We ran r²SCAN on neutral Ni(Al) (next to 7 Al, 1 Ni and 3 Ru) in Al6 Ni1 Ru1 (space group P-6m2) (32-atom host supercell, chemical potentials taken from the elemental phases) (remark: doubtful: it includes the strain energy of another functional's geometry) and found that its formation energy is -1.05 eV.
We ran PET-MAD-S 1.6 (machine-learned potential) on a neutral Cu interstitial in In2Ga3As5 (space group Cm) (30-atom cell, from the pure elements) and found that its formation energy is 1.41 eV.
When neutral H(i) in gallium(III) arsenide (space group Cmc21) ((10-10) biaxial strain ε = +1%, 32-atom cell, As-rich limit) is calculated with GGA-PBE (remark: doubtful: it includes the strain energy of another functional's geometry), the formation energy is 1.93 eV.
When a neutral Se vacancy (site 2 of 4) in ZrSnSe4 (space group P-3m1) (36-atom cell, from the pure elements) is calculated with PET-OMat-S+D3(BJ) (machine-learned potential), the formation energy is 3.02 eV.
We ran GGA-PBEsol on neutral As(P) in As1 In4 N2 P1 (space group I-42m) (32-atom host supercell, chemical potentials taken from the elemental phases) and found that its formation energy is 0.24 eV.
We ran MACE-MPA-0+D3(BJ) (machine-learned potential) on neutral v(O) in Ba2 O6 Sn1 Zr1 (space group Fm-3m) (40-atom host supercell, chemical potentials taken from the elemental phases) and found that its formation energy is 4.95 eV.
We ran BLYP on neutral O(i) in ferroelectric orthorhombic hafnia (24-site supercell, μ_Hf at the Hf-rich limit) (remark: doubtful: it includes the strain energy of another functional's geometry) and found that its formation energy is 8.08 eV.
We ran TPSS on neutral v(Se) (site 1 of 3) in arsenic selenide (space group C2/m) (30-site supercell, μ_Se at the Se-rich limit) (remark: doubtful: it includes the strain energy of another functional's geometry) and found that its formation energy is 1.18 eV.
When neutral H(i) in Al5 Ni3 (space group P4/mmm) (32-site supercell, μ_Al at the Al-rich limit) is calculated with PET-OMAD-S (machine-learned potential), the formation energy is 0.53 eV.
We ran r2SCAN+rVV10 on neutral v(Fe) in C1 Fe2 Li2 S1 (space group P4mm) (24-atom host supercell, chemical potentials taken from the elemental phases) (remark: doubtful: it includes the strain energy of another functional's geometry) and found that its formation energy is -0.23 eV.
We ran GGA-PBE on neutral Si(Au) in Au1 Co1 Si4 (space group C2/m) (-0.8% biaxial epitaxial strain on (10-10) (ordered-phase indexing), 24-atom simulation cell, elemental phases as reference) and found that its formation energy is 0.34 eV.
When neutral Te(Sb) (next to 6 Te) in Sb2 Se1 Te2 (space group R3m) (35-atom host supercell, chemical potentials taken from the elemental phases) is calculated with PBE+D3(BJ), the formation energy is 0.93 eV.
We ran rev-vdW-DF2 on neutral Se(i) in aluminum monoselenide (space group C2/m) (36-site supercell, μ_Se at the Se-rich limit) and found that its formation energy is -0.08 eV.
When neutral v(Ti) in Si2 Ti1 Zr1 (space group Pmn21) (32-atom host supercell, chemical potentials taken from the elemental phases) is calculated with PET-OMAD-S (machine-learned potential), the formation energy is 3.18 eV.
We ran r2SCAN+D3(BJ) on neutral Hf(Ta) (site 1 of 2) in tetratantalum hafnium pentacarbide (space group C2/m) (30-atom host supercell, chemical potentials taken from the elemental phases) (remark: doubtful: it includes the strain energy of another functional's geometry) and found that its formation energy is -0.85 eV.
When neutral Li(i) in Ge1 Si1 (space group Cmc21) ((10-10) biaxial strain ε = +2.4%, 32-atom cell, Ge-rich limit) is calculated with PW91 (remark: doubtful: it includes the strain energy of another functional's geometry), the formation energy is 0.16 eV.
When neutral v(Cl) (site 4 of 4) in triniobium octachloride (space group P-3m1) (44-site supercell, μ_Cl at the Cl-rich limit) is calculated with PBE+D3(BJ), the formation energy is 4.21 eV.
We ran GGA-PBE on neutral K(i) in K1 Na1 O6 Sb2 (space group R3) (30-atom host supercell, chemical potentials taken from the elemental phases) and found that its formation energy is -0.22 eV.
When a neutral O vacancy (site 4 of 4) in LuScSi2O7 (space group C2) (33-atom cell, from the pure elements) is calculated with SevenNet-0 (machine-learned potential), the formation energy is 6.70 eV.
We ran GGA-PBEsol on a neutral In vacancy in Sc2InAlN4 (space group P2/m) (32-atom cell, from the pure elements) (remark: doubtful) and found that its formation energy is 4.57 eV.
When a neutral Ni-on-Al antisite (site 2 of 2) in Ni3Al4 (space group P-1) (35-atom cell, Al-rich) is calculated with LDA (remark: doubtful: it includes the strain energy of another functional's geometry), the formation energy is 2.63 eV.
We ran PET-OMat-S (machine-learned potential) on neutral v(Na) in Ga4 Na1 (space group I4/mmm) (25-site supercell, μ_Ga at the Ga-rich limit) and found that its formation energy is 0.32 eV.
We ran PBE+D3(BJ) on neutral Nb(i) in niobium diselenide (space group P63/mmc) (36-site supercell, μ_Nb at the Nb-rich limit) and found that its formation energy is -0.60 eV.
We ran GGA-PBE on a neutral C interstitial in Ni4GeSi3 (space group Pm) (32-atom cell, from the pure elements) and found that its formation energy is 2.87 eV.